a-InGaZnO4 (low density, 5.24 g/cc), Zn atom (bonded to 4 O at 1.94 to 2.00 Å), quenched sample no. 7, free of defects | HSE06 on r²SCAN geometries (remark: such values missed their lab check; a learned potential made the glass) | ⁶⁷Zn quadrupolar coupling constant C_Q -10.6 MHz